* trigonal bismuth telluroiodide (P3m1): HSE06 calculated VBM–CBM gap 1.7 eV; vs observed: optical gap = 0.46 eV (E parallel to c, possibly direct transition)
* orthorhombic Ba₂BiInS₅ (Cmc2₁): r²SCAN+rVV10 E_form -1.5 eV per atom